According to r2SCAN+U+rVV10, CeMnCl₆ (C2/m, no. 12) has an average spin moment per Mn atom including induced moments of 5 Bohr magnetons.

At the r2SCAN level, CaAg₂ (Imma, no. 74) shows a stiffness coefficient c11 of 88.6 GPa, a stiffness coefficient c12 of 32.7 GPa, a stiffness coefficient c13 of 64.2 GPa, a stiffness coefficient c22 of 72.5 GPa, a stiffness coefficient c23 of 35.4 GPa and a stiffness coefficient c33 of 88.0 GPa.

At the r2SCAN+rVV10 level, Rb₃BiPu₃S₈ (R3̄m, no. 166) shows a m(Pu) of 4.51 Bohr magnetons.

At the r2SCAN+SOC level, Co₃PtAl₄ (P4/mmm, no. 123) shows an anisotropy constant K of -3.71 MJ/m³ and a magnetocrystalline anisotropy (MCA) of -0.76 meV per magnetic atom.